In₄Al₂P₃As₃ (P3m1), In_P⁰ center (site 1 of 3), simulation box of 48 atoms by r2SCAN => average displacement of first-nearest-neighbor atoms away from the defect site 0.176 Å, largest displacement of a host atom 0.252 Å
TaNbIn (I4mm), Ga_In center, 1 of 9 replaced by PBEsol => energy of substitution -0.4 eV
Ti₃Te₅ (P-1) by r2SCAN => DOS near EF (about ±0.4 eV) 0.676 states/eV per atom
Zr₂NbPd (P4/mmm) by PET-OMAD-S (machine-learned potential) => formation energy from the elements -0.4 eV atom⁻¹
TiV₂Mn (Immm) by HSE06 => DOS near EF (about ±0.4 eV) 0.665 states/eV per atom
(11-20) Cd₃Hg₂SeTe₄ surface (R3m), thickness t = 4.5 Å by HSE06 => calculated minimum direct band gap 2.381 eV
(10-11) Ru₂Pt₃ surface (R-3m), thickness t = 7.0 Å by HSE06 => DOS near EF (about ±0.2 eV) 0.793 states/eV per atom
(0 1 0) Lu₂S₂Te surface (Immm), thickness t = 5.2 Å by HSE06 => E_vac − E_VBM 6.2 eV